First-principles data

Calculations on BaMn$_2$NP (Cmcm) with MACE-MPA-0 (machine-learned potential) (remark: not the ground state) yield a min. optical phonon freq. at Γ (imag. as negative) of 86.61 cm⁻¹. With MACE-MPA-0 (machine-learned potential), we obtain for InAlB$_2$P$_4$ (I$\bar{4}$2m) a min. optical phonon freq. at Γ (imag. as negative) of 92.88 cm⁻¹. With PBEsol, we obtain for LiLuPdGe (F$\bar{4}$3m) a min. optical phonon freq. at Γ (imag. as negative) of 146.9 cm⁻¹ and a double refraction (n$_e$ − n$_o$) of 0.000. Calculations on CmPt$_2$ (Fd$\bar{3}$m) (external pressure of 12 GPa) with r²SCAN yield a min. optical phonon freq. at Γ (imag. as negative) of 46.29 cm⁻¹.